Simulation summary

According to PBEsol, a tetragonal lanthanum dicarbide(001) slab in I4/mmm, no. 139 (film 16.3 angstroms in thickness) has a density of states N(E) averaged over approximately EF ± 0.2 eV of 0.371 states/eV per atom. According to PET-OMAD-S (machine-learned potential), Zr3CP in R3c, no. 161 has an average volume per atom of 17.4 Å^3/atom. At the r²SCAN level, Cs4BiNbBr4Cl8 in C2/m, no. 12 shows a hole effective mass (harmonic mean over directions) of 1.854 m_0 and an excess enthalpy over a mechanical mixture of R-3m Cs4BiNbBr12 and R-3m Cs4BiNbCl12 of 1.789 meV/atom. At the PBE level, a Heusler VCo2Sn(110) slab (film 4.3 angstroms in thickness) (remark: doubtful) shows a work function φ of 4.51 eV.